formula  case  method  remark  molecular adsorption energy (negative if bound) [eV]
amorphous SiO2 surface with a Si-CH3 density of 4.1 nm⁻²  butanethiol adsorbed, 1.45 nm² of surface per supercell  rev-vdW-DF2//r²SCAN+rVV10  not checked against measurements; one patch of a glass that a learned potential made; the slab may have a lower form  -0.56